Calculated properties

| Formula | Symmetry | Theory | Remark | E − E_fluorite [meV atom⁻¹] |
|---|---|---|---|---|
| CoSi2 | P6/mmm, #191 | WC | doubtful: it includes the strain energy of another functional's geometry | 809.5 |